[r2SCAN+rVV10] KAl2(PO4)2(OH)·4H2O (Pba2): mean electron effective mass = 0.55 electron masses
[DFT (r2SCAN)] O6 Pb2 Sb1 Y1 (C2/m): mean electron effective mass = 0.38 electron masses
[r2SCAN+rVV10] RbCeTeS (R3m): mean electron effective mass = 22.00 electron masses
[DFT (r2SCAN)] Bi1 Ga1 Ir2 S6 (P21/m): mean electron effective mass = 1.00 electron masses